Computed values

r2SCAN+rVV10 on rev-vdW-DF2 geometries predicts that an ordered monolayer of the thiol C8H18S (R-SH → RS* + ½ H2, R = octyl) on bare Al(111) (remark: not checked against measurements; a thicker slab binds a little more weakly; a small difference, which magnifies errors) has an energy change per molecule added on taking the packing density from 3.63 to 4.15 per nm² (negative if energy is released) of -1.0 eV and an energy change per molecule added on taking the packing density from 4.15 to 4.84 per nm² (negative if energy is released) of -1.4 eV.